Calculated properties

Hf2NbS3Te3 (P3m1), biaxially strained by -2% in the (0001) plane by r²SCAN+D3(BJ) → N(E) within ~0.2 eV of EF 0.471 states/eV per atom, avg. in-plane stress (+ = tension) -2.590 GPa
In7GaSb5As3 (P3m1), under 2 GPa by r2SCAN → relative volume variation -3.788 %